NaBI4 (Cmcm) by r²SCAN+rVV10 -> atomic volume 36.9 Å3/atom
Y2CF2 (R-3m) by r²SCAN+rVV10 -> magnetic moment per atom 0.00 μB per atom